DFT results

We ran r²SCAN on Mg17Ga12 (space group I-43m, cubic) and found that its volume is 19.3 Å³ per atom.
We ran the study of adsorption in HSE06 (starting from r2SCAN's structures) on a Ti3C2N(01-12) slab (space group P-3m1, trigonal) and found that its HSE06 adsorption energy of H is -0.19 eV.